As3CsMg4 in P4/mmm, No. 123, neutral As vacancy defect (8-fold site), 32-atom host supercell, chemical potentials taken from the elemental phases by PBEsol => E_form 3.58 eV
BaCu5P2Pd in P4/mmm, No. 123, neutral P-on-Pd antisite, 36-atom host supercell, chemical potentials taken from the elemental phases by r²SCAN+SOC (remark: doubtful: it includes the strain energy of another functional's geometry) => E_form -0.19 eV
AlIn3N7Sc3 in R3m, No. 160, neutral Al-on-Sc antisite (site 3 of 3), 42-atom host supercell, chemical potentials taken from the elemental phases by HSE06 (remark: doubtful: it includes the strain energy of another functional's geometry) => E_form 2.20 eV
Cl6IrLiNa2 in R3, No. 146, neutral Ir vacancy defect, 40-atom host supercell, chemical potentials taken from the elemental phases by r²SCAN => E_form 3.73 eV
V12CuGe3 in Pmmm, neutral V vacancy (site 5 of 5), 32-atom cell, from the pure elements by HSE06 (remark: doubtful: it includes the strain energy of another functional's geometry) => E_form 2.28 eV
disodium peroxide (NaO) in P6_3/mmc, No. 194, neutral interstitial Cu, 32-atom supercell, O-rich conditions by PBEsol => E_form 1.67 eV
Cu2Sb2SnSr in P-3m1, No. 164, neutral Sn-on-Sr antisite, 24-atom host supercell, chemical potentials taken from the elemental phases by BEEF-vdW (remark: doubtful: it includes the strain energy of another functional's geometry) => E_form 2.44 eV
Au2Cu2Sn3Bi in P3m1, neutral C interstitial, 32-atom cell, from the pure elements by AM05 (remark: doubtful: it includes the strain energy of another functional's geometry) => E_form 3.86 eV